| Crystal | Case | Functional | Remark | Result |
|---|---|---|---|---|
| GaN (gallium nitride) | interstitial W (W_i), charge +3, spin 1/2, about Cs symmetry, nucleus: Ga with 4 N at 1.90 to 1.97 Å, 2.95 Å from the atom with the most spin, mean of 2 alike | HSE06 | the isotropic part lacks core polarization | isotropic hf interaction constant a of ⁶⁹Ga 110 MHz; anisotropic part (A∥ − a_iso)/2 of the ⁶⁹Ga hyperfine interaction 4.19 MHz |
| alpha-cristobalite SiO2 (101) surface, single silanol coverage 4.9 /nm² | reaction O-Mo(NMe2)3* → O-Mo(NMe2)(NMeCH2)* + HNMe2 (hydrogen transfer between ligands; following O-H* + Mo(NMe2)4 → O-Mo(NMe2)3* + HNMe2; the grafted Mo is bonded to one O of the surface), A = 1.63 nm² per surface cell | transition-state theory on r2SCAN+rVV10 | not checked against measurements; a spin crossing wasn't calculated | common logarithm of the reaction rate constant over the barrier (s⁻¹) at T = 100 °C -6.4; common logarithm of the reaction rate constant over the barrier (s⁻¹) at T = 200 °C -2.5; common logarithm of the reaction rate constant over the barrier (s⁻¹) at T = 300 °C 0.1; common logarithm of the reaction rate constant over the barrier (s⁻¹) at T = 400 °C 1.9 |
| Mo(110), with half a layer of O in threefold hollows (2×1) | C atom (bonded to 2 H and 2 C) of intact adsorbed EtCOOH, coverage 0.89 per nm² | RPBE ΔSCF on r2SCAN+rVV10 geometries | its lab check passed, but had no case like this | carbon 1s electron binding energy below the Fermi level after calibration against a single experimental peak 285.82 eV |
| pristine (0001) face of the α polymorph of Al2O3 | ordered monolayer of the thiol C6H5F9S (R-SH → RS* + H*, R = 1H,1H,2H,2H-perfluorohexyl, H* on a surface anion), coverage 3.41 molecules nm⁻², 2 per surface cell | rev-vdW-DF2 | - | total number of gauche linkages in the tails 1 per cell; average number of bonds formed with the substrate 1.5 per molecule; F(molecule)–Al(surface) bond length 2.00 Å; mean bond length between adsorbate S and surface Al 2.21 Å |
| In in place of one Si atom 4.4 Å below the Si-terminated tetragonal WSi2(112) surface | - | BEEF-vdW on rescaled rev-vdW-DF2 geometries | the same calculation in rev-vdW-DF2 missed its lab check on pure metals | E_form(In_Si) with respect to InH3(g) − 3/2 H2(g) and solid Si 0.58 eV |
| Cl_O in amorphous In-Ga-Zn-O (In:Ga:Zn = 5:1:3) | oxygen position formerly bound to one gallium (1.88 Å) and three indium atoms (2.16, 2.18, 2.23 Å) | r2SCAN | a learned potential made the glass; not checked against measurements; one site in one model; in a larger cell the conduction band may take its electrons | (+/-) defect level below the bottom of the conduction band -1.15 eV |
| amorphous oxide with a metal composition of In:Ga:Zn = 3:1:2 | Ga atom (bonded to 4 O; 3.06 Å from the defect) at interstitial H (charge +1; as a hydroxyl; nearest metals Zn at 2.2 Å, Ga at 2.5 Å, Ga at 2.8 Å, Zn at 2.8 Å and In at 3.0 Å) | r2SCAN | not checked against measurements; a learned potential made the glass; without the cell's charged background, about 0.2 eV higher per unit of positive charge; with the core hole its sign may differ | ΔEB(Ga 1s, initial state) with respect to the pristine-film Ga average -0.02 eV; change in the atom's initial-state Ga 1s binding energy on introducing the defect -0.07 eV |
| hexagonal wurtzite Al0.67Sc0.33N with a cation-site Hf fraction of 4.17% and an anion-site C fraction of 4.17% | zero stress, single Al30Sc16Hf2C2N46 SQS, monodomain state | r2SCAN | the same calculation in r2SCAN+rVV10 missed its lab check | piezoelectric charge coefficient (d33) 25.9 pm/V; piezoelectric charge coefficient (d31) -9.0 pm/V; piezoelectric charge coefficient (d15) -1.7 pm/V; d33,f piezo coefficient of a clamped thin film (c-axis direction) 13.96 pm/V |